Computed values

Hf2NbSn in P4/mmm by PET-OMat-S (machine-learned potential) → lowest zone-centre optic mode frequency (negative when imaginary) 95.83 1/cm